Formula & Space group & Method & Bulk elastic modulus [GPa] \\
\hline
La$_{8}$Pd$_{2}$Ag & C2/m, monoclinic & PET-MAD-S 1.6 (machine-learned potential) & 30 \\